First-principles data

1. a single Zr adatom on Ru(10-10): PBEsol shortest distance to an Ru atom at the most stable adsorption site 2.34 Å, vertical adatom height in the most favourable adsorption site, referenced to the clean surface's outermost atom 1.53 Å, net atomic charge from Bader analysis at the most stable site 1.18 e, magnitude of the adatom's Hirshfeld magnetic moment (spin only) at the lowest-energy site 0.00 μ_B